crystal & case & functional & remark & log10 of the net turnover frequency in s⁻¹ at 150 °C, neglecting competing reactions & log10 of the net turnover frequency in s⁻¹ at 250 °C, neglecting competing reactions & log10 of the net turnover frequency in s⁻¹ at 350 °C, neglecting competing reactions & log10 of the net turnover frequency in s⁻¹ at 450 °C, neglecting competing reactions \\
\hline
disordered RuO2 on Ru(0001) with an OH density of 3.8 nm⁻² (ruthenium native-oxide model) & reaction O-H* + SiMe3(NMe2) → O-SiMe3* + HNMe2 (SiMe3(NMe2) = (dimethylamino)trimethylsilane), at a gas pressure of 10 Pa, in a 1.57 nm² simulation cell & transition-state theory on optB88-vdW//r2SCAN+rVV10 & r2SCAN+rVV10 missed its lab check on sticking probabilities; a structure isn't fully relaxed; includes a change of the surface's moments; includes a rearrangement of the surface; its electronic state is in doubt; one patch of a glass that a learned potential made; other bonds change too; with estimated vibrations & 3.9 & 3.6 & 3.0 & 2.6 \\